Computed values

Within PBE0, Sc2InAlN4 (I-4m2) ((100) in-plane biaxial strain of +1.6%, no out-of-plane cell relaxation) is found to have a computed Eg (direct) of 3.534 eV.